Ta₀.₆Ge₀.₄O₁.₆₇N₀.₄₂/4H-SiC stack; r2SCAN with hybrid band edges (remark: a learned potential made the glass; this method failed a lab check: barrier for electrons); electron barrier 0.0800 eV
P42/mnm MgF2(100) on I-42d CuBS2(103); r2SCAN+rVV10; work of separation 0.364 J/m²; shortest distance across 1.47 Å; interface dipole -0.185 eV
orthorhombic ordered CaSn₀.₇₅Ge₀.₂₅ (Pmm2); DFT-PBEsol; formation energy -0.7 eV/atom
P6̄m2 WC(101̄0)/F4̄3m ZnS(110) interface; r2SCAN+rVV10 (remark: this method failed a lab check: work of separation); work of separation 1.05 J/m²
R3̄m Bi₃Se₄(0001)/P3̄m1 HfSe₂(0001) contact; r2SCAN+rVV10 with HSE06 band edges (remark: this method failed a lab check: a barrier's change between two metals on one substrate); electron barrier 0.226 eV; hole barrier 0.773 eV
Fm3̄m Ir₂P(110)/Fm3̄m CaS(100) interface, lattice match 2; r2SCAN+rVV10; shortest distance across 2.47 Å; interface dipole 1.72 eV
R3̄m PdCoO₂(0001)/Pm3̄m NbO(100) interface, lattice match 4; r2SCAN+rVV10; work of separation 5.18 J/m²; shortest distance across 2.25 Å; contact potential 0.997 eV
I4/mmm Hf₃Te₂(001)/Fm3̄m MgO(100) contact; r2SCAN+rVV10 with HSE06 band edges (remark: this method failed a lab check: a barrier's change between two metals on one substrate); electron barrier 4.55 eV; hole barrier 2.14 eV